DFT results

DFT-r2SCAN gives an In atom (bonded to 5 O; 3.76 Å from the defect) at interstitial H (charge -1; as a hydroxyl; nearest metals Zn at 2.5 Å, In at 2.6 Å, In at 2.6 Å, In at 2.7 Å and In at 3.1 Å) in amorphous In-Zn-O with In:Zn = 5:1 (remark: such values missed their lab check, which had only other elements; a learned potential made the glass; it may ionize in a larger cell; metals trap two of the electrons, and in HSE06 such forms are almost never as stable as charge +1; includes a lasting rearrangement of the glass) a ¹¹⁵In NQCC (C_Q) of 219 MHz and an EFG tensor asymmetry of 0.59. DFT-r2SCAN gives Be on Al's site next to interstitial H in zinc-blende AlAs (F-43m) (charge 0, C3v symmetry, local vibrational mode: the 3rd highest of 5, a bend or wag of H across its bonds to As and Be, 2-fold degenerate) (remark: may lie within the host's longitudinal optical band) a kinetic energy distribution (KED) fraction for the H atom in the defect of 0.45, a largest single-atom fractional contribution to the kinetic energy of the mode among 3 nearby aluminum atoms of 0.11, a modal KE fraction (nearby Al, 2nd highest value of 3) of 0.10, a fraction of the mode's kinetic energy on a nearby Al atom (3rd largest contribution among 3 such atoms) of 0.10, a kinetic energy distribution (KED) fraction for the Be atom in the defect of 0.04 and a fraction of the mode's kinetic energy on one As atom 1.52 Å from the defect H atom of 0.03. rev-vdW-DF2 predicts that the sublimation Cr2(C11H19N2)4(s) → Cr2(C11H19N2)4(g) (C11H19N2 has SMILES CC(C)(C)c1cc(C(C)(C)C)[n-]n1) (molecular solid, space group: P2/c, formula units per primitive cell: 4) (remark: this method missed its lab check on differences between like compounds; the crystal's bond lengths may be wrong, to judge by measurements; this functional's sublimation energies depend on the pseudopotentials) has an electronic sublimation energy (no vibrational corrections) of 189.9 kJ mol⁻¹, a sublimation enthalpy at 298 K from the static energy with a −2RT correction of 184.9 kJ mol⁻¹, a cohesive energy of the crystal relative to unrelaxed molecules of 197.3 kJ mol⁻¹ and a conformational energy change from the in-crystal to the relaxed gas-phase geometry of -7.5 kJ mol⁻¹. DFT-HSE06 predicts that substitutional P on the Si site with added H near the SiO2/4H-SiC{0001} interface (0.8 Å from the SiO2/4H-SiC(0001) Si-face interface (interface 1), on the 4H-SiC side) (remark: one site in one model) has a total spin moment in charge state +1 of 1 μB and a max. Hirshfeld spin per atom (C, q = +1) of 0.65 μB. HSE06 on r2SCAN geometries gives BAs (F-43m) with a substitutional zinc concentration of 1.1×10²¹ cm⁻³ (3.12% of the boron sublattice) (neutral dopants in a periodic supercell, undoped r2SCAN lattice parameters, without SOC) (remark: this method missed its lab check) a calculated bandgap shift of the undoped host with the same number of holes and a uniform compensating background of -0.014 eV, an optical effective mass m*_opt of the dopant-free host with as many holes and a uniform neutralizing background of 0.350 m_e and an unscreened ħω_p (undoped host, same hole concentration in jellium) of 2.12 eV. r2SCAN+rVV10 predicts that the etch step (*Ge)GeH3 + HCl(g) → *GeH + GeH3Cl(g) (HCl breaking the last Ge-Ge back bond) on H/Ge(111) at a coverage of one H on every top-layer Ge atom (1.25 nm² supercell) has a ZPE correction to the activation energy from the adsorbed state of 0.00 eV, a ZPE correction to the transition-state energy relative to the separated reactants of 0.01 eV, a ΔE_ZPE of adsorption into the pre-reaction state of 0 eV and a zero-point vibrational energy (ZPVE) correction to the reaction energy, with reactants and products at infinite separation of 0.05 eV. RPBE predicts that an individual Al adatom at the Os(0001) B-step with triangular microfacets (remark: the same calculation in r2SCAN+rVV10 missed its lab check on metal adatoms) has an E_ads at the step foot (vs. free atom, negative = bound) of -4.347 eV. DFT-HSE06 gives a Sc–B defect pair (Sc_Mg–B_Mg) in periclase (magnesia) (charge +1, spin 1/2, about Cs symmetry, nucleus: O with 5 Mg at 1.97 to 2.05 Å, 2.77 Å from the atom with the most spin) an isotropic hyperfine interaction with the oxygen-17 nucleus of -40.3 MHz, a ¹⁷O anisotropic HFCC A_aniso (A∥ = A_iso + 2A_aniso) of -4.58 MHz, a ¹⁷O quadrupole coupling constant of 1.58 MHz, an asymmetry parameter of the electric-field-gradient (EFG) tensor of 0.07, a Voronoi spin population of the atom of 0.041 electrons and a spin-up minus spin-down s occupation in the atom's PAW sphere of 0.005 electrons. RPBE on r2SCAN geometries gives Bi substituted at the Pd position in non-crystalline Pd80Si20 (avg. over sites) (remark: the same calculation in r2SCAN missed its lab check; a learned potential made the glass; some hops differ from the host atom's; sites were chosen for an easy hop of the host's atom) a relative activation energy for vacancy hopping vs Pd (barrier difference less binding) of -0.54 eV. DFT-HSE06 predicts that Al on Hf's site next to a vacancy of O in HfO2 (Pca21) (charge 0, spin 1/2, on the O site with 4 Hf at a mean 2.18 Å, about C1 symmetry, nucleus: Al with 6 O at 1.91 to 2.12 Å, part of the defect, 3.77 Å from the atom with the most spin) (remark: the electron may be partly the host's own) has an aluminum-27 nuclear quadrupole coupling eQV_zz/h of -3.49 MHz, an asymmetry parameter of the electric-field-gradient (EFG) tensor of 0.79 and a Voronoi spin population of the atom of 0.003 electrons. DD-r2SCAN predicts that a vacancy–Ga defect pair (Vac_Al–Ga_Al) in wurtzite aluminum nitride (P6_3mc, #186) (spin magnetic moments of 2 and 1 μB in charge states -1 and -2, respectively) (remark: such values missed their lab check) has a vertical transition energy for radiative electron capture, initial charge state -1 of 2.88 eV, a vertical electron photoionization energy of the defect in charge state -2 of 4.51 eV, a vertical PL energy, valence band hole captured by the defect at q = -2 of 2.13 eV and an E_abs for hole photoemission to the valence band from q = -1 (vertical) of 3.77 eV. harmonic transition-state theory on r2SCAN+rVV10//rev-vdW-DF2 predicts that HCOOH(ad) → CHOH(ad) + O(ad) on Cp/Ru(10-15) (Cp precoverage 1.8 × 10¹⁴ cm⁻²) (1.69 nm² surface supercell) (remark: the same calculation in rev-vdW-DF2 missed its lab check on clean surfaces' barriers; any barrier to entering the layer is left out) has a log₁₀ of the reaction probability per gas-surface collision at 300 °C, without blocking by the layer of 0.0.